First-principles data

- PdPtBr₂Cl₂, 2D sheet: DFT-LDA (remark: doubtful) electron affinity (EA) 5.07 eV
- cubic SrF₂ (Fm3̄m, #225), (111) surface, 16.9 Å thick: PBEsol+D3(BJ) electron affinity (EA) 1.39 eV
- Al₃BN₄, 2D sheet: r2SCAN meta-GGA electron affinity (EA) 2.06 eV
- Mg2ZnO3 (P-3m1), (10-10) surface, 5.1 Å film: HSE06@PBE electron affinity (EA) 3.47 eV
- Ag₃PS₄ (Pmn2₁, #31), (100) surface, 7.5 Å thick: DFT (PBEsol) electron affinity (EA) 3.62 eV
- HfTiO₄ (P2₁/m, #11), (010) surface, 7.7 Å thick: optB88-vdW electron affinity (EA) 3.86 eV
- ScYN2, (11-20) film, about 8 Å thick, with Ga for the outermost Sc: DFT (PBE) electron affinity (EA) 2.07 eV
- Sb₂SeTe₂ (R3m, #160), 2D sheet, 1L: PBE+D3(BJ) (remark: doubtful) electron affinity (EA) 4.03 eV
- CuPt-ordered GaAlAs2 (R3m), (11-20) surface, 18.0 Å film: r2SCAN meta-GGA electron affinity (EA) 4.19 eV
- hexagonal GeO₂, (0001) surface, 7.6 Å thick: PBE+D3 electron affinity (EA) 5.68 eV
- Al5PAs3Sb (Cm), (010) surface, 8.1 Å film: r2SCAN+D3(BJ) electron affinity (EA) 4.11 eV
- layered alpha-LiAlO₂, (112̄0) surface, 7.0 Å thick: DFT (PBE) electron affinity (EA) 2.32 eV
- c-BP, (110) surface, 11.2 Å thick: r2SCAN meta-GGA electron affinity (EA) 5.27 eV
- YNbO₄ (P2/c, #13), (001) surface, 10.5 Å thick: WC electron affinity (EA) 3.69 eV
- chalcopyrite CuAlSe₂, (110) surface, 8.0 Å thick: RPBE electron affinity (EA) 3.65 eV
- ScInSb₂Te₆, 2D sheet: DFT (PBE) (remark: doubtful) electron affinity (EA) 4.66 eV